Calculated properties

formula	space group	case	functional	longest Si bond length in the first coordination shell [Å]	relative change in volume ΔV/V0 [%]
ordered Sn2.5Si0.5C2	Cm	external pressure of 4 GPa	r2SCAN	3.472	-4.508